crystal	case	method	remark	number of free electrons per dopant atom
InAs (F-43m) with Zr replacing 3.12% of the In atoms (5.6×10²⁰ cm⁻³)	periodic array of neutral dopants, at the undoped r2SCAN+rVV10 lattice, site symmetry 222, no spin-orbit coupling	r2SCAN meta-GGA	not checked against measurements; another form is close in energy, and other methods may prefer it; one dopant per cell can't show mixed charge states; dopant states pin the Fermi level, so the carrier count is an estimate	0.16
wurtzite CdSe (P63mc) with Ga on 6.25% of the Cd sites (1.1×10²¹ cm⁻³)	periodic array of neutral dopants, at the undoped r2SCAN+rVV10 lattice, no spin-orbit coupling	LAK on r2SCAN geometries	not checked against measurements; one dopant per cell can't show mixed charge states	1
AlP (F-43m) at 6.25% Sn occupancy of the Al site (1.5×10²¹ Sn atoms per cm³)	periodic array of neutral dopants, at the undoped r2SCAN lattice, no spin-orbit coupling	r2SCAN meta-GGA	not checked against measurements	1
Y-doped cubic SrTiO3 (Pm-3m) with 3.7% of the Sr sites substituted (6.2×10²⁰ cm⁻³)	periodic array of neutral dopants, at the undoped r2SCAN lattice, no spin-orbit coupling	r2SCAN meta-GGA	not checked against measurements; forms that distort the whole host were lower	1
wurtzite CdSe (P63mc) with an Ga-for-Cd substitution level of 2.78%, 4.9×10²⁰ per cm³	periodic array of neutral dopants, at the undoped r2SCAN+rVV10 lattice, no spin-orbit coupling	r2SCAN meta-GGA	not checked against measurements	1
ZnO (P63mc) with Bi on 2.78% of the Zn sites (1.2×10²¹ cm⁻³)	periodic array of neutral dopants, at the undoped r2SCAN lattice, no spin-orbit coupling	TASK on r2SCAN geometries	not checked against measurements; one dopant per cell can't show mixed charge states	1
Zn2SnO4 (P4122) with Sb on 6.25% of the Sn sites (7.7×10²⁰ cm⁻³)	periodic array of neutral dopants, at the undoped r2SCAN lattice, no spin-orbit coupling	TASK on r2SCAN geometries	not checked against measurements	1
3C-SiC (F-43m) with O on 3.12% of the C sites (1.5×10²¹ cm⁻³)	periodic array of neutral dopants, at the undoped r2SCAN lattice, site symmetry 3m, no spin-orbit coupling	TASK on r2SCAN geometries	not checked against measurements; another form is close in energy, and other methods may prefer it	2
cubic SrTiO3 (Pm-3m) containing 1.0×10²¹ cm⁻³ substitutional F on O sites (2.08% site fraction)	periodic array of neutral dopants, at the undoped r2SCAN lattice, no spin-orbit coupling	LAK on r2SCAN geometries	not checked against measurements; forms that distort the whole host were lower	1